Computed values

DFT (PBEsol) run on Ba2Au2Sn (space group Immm, #71), -3% (100) biaxial strain finished: lowest zone-centre optic mode frequency (negative when imaginary) = 54.57 cm⁻¹
DFT-LDA run on TiCu2 (space group Cmcm, #63) finished: volume per atom = 12 Å3/atom
HISS run on KAsF4 (space group C2, #5), -0.75% (001) biaxial strain finished: calculated direct band gap = 7.209 eV
DFT (PBEsol) run on TaW2Mo5 (space group I4/mmm, #139) finished: ΔHf = -0.1 eV per atom